Simulation summary

HSE predicts that a neutral Te vacancy (V(Te)) in InNaSeTe (space group Cc, no. 9) (32-atom cell, from the pure elements) (remark: doubtful: it includes the strain energy of another functional's geometry) has a formation energy of 1.8 eV.